| Formula | System | Method | Remark | Mean N 1s BE shift vs. defect-free bulk in the initial-state approximation (2 atoms 2.5 Å from the defect centre, lower-valued of 2 groups at this distance) [eV] | N 1s BE shift vs. defect-free bulk in the initial-state approximation (single atom 2.5 Å from the defect centre, higher-valued of 2 environments at this distance) [eV] | Initial-state N 1s BE shift vs. the perfect crystal (avg. of 2 atoms, 3.6 Å from defect center) [eV] | Initial-state N 1s BE shift vs. the perfect crystal (avg. of 2 atoms, 3.9 Å from defect center) [eV] |
|---|---|---|---|---|---|---|---|
| aluminum nitride (AlN) | complex formed by an O atom occupying a N lattice site and a Li atom occupying an Al lattice site (O_N–Li_Al), charge state -1 | r²SCAN | such values missed their lab check | -1.60 | -1.47 | -0.21 | -0.26 |